DFT results

MS1 predicts that Mg$_2$SrBaSeS$_3$ [Pmm2] has an effective mass of electrons of 0.49 mₑ.
AM05 predicts that Zn$_2$HgMgSe$_4$ [I-42m] has an effective mass of electrons of 0.10 mₑ.
r²SCAN gives Zn$_3$BeSSe$_3$ [P3m1] an effective mass of electrons of 0.18 mₑ.
rVV10 gives Pt2Te2ClF3 [P1] (remark: doubtful) an effective mass of electrons of 0.59 mₑ.
LDA gives B$_4$Se$_4$Cl$_3$F [Amm2] an effective mass of electrons of 0.57 mₑ.
rVV10 gives ThCaI$_6$ [C2/m] an effective mass of electrons of 0.89 mₑ.
r²SCAN gives Hg$_3$Pb$_3$S$_4$Se$_2$ [P3m1] an effective mass of electrons of 0.17 mₑ.
HISS gives In$_2$YCsBrCl$_5$ [P1] an effective mass of electrons of 0.93 mₑ.
EV93 gives AlHgZnKS$_4$ [C2] an effective mass of electrons of 0.29 mₑ.
HSE gives SnCdAuCuTe$_4$ [I-4] an effective mass of electrons of 0.04 mₑ.
LDA gives SnGe$_2$N$_4$ [Imma] an effective mass of electrons of 0.17 mₑ.
GGA-PBEsol predicts that RbLiMgTe2 [I-4m2] has an effective mass of electrons of 0.20 mₑ.
r²SCAN predicts that Sr$_4$BaN$_2$O$_2$ [C2/m] has an effective mass of electrons of 0.35 mₑ.
r²SCAN predicts that Sc$_2$H$_2$ClBr$_3$ [P3m1] has an effective mass of electrons of 1.94 mₑ.
EV93 predicts that Nb$_2$SrCaBa$_2$O$_9$ [P-3m1] has an effective mass of electrons of 0.97 mₑ.
rSCAN gives B$_2$NP [Pmc2$_1$] (remark: doubtful) an effective mass of electrons of 0.28 mₑ.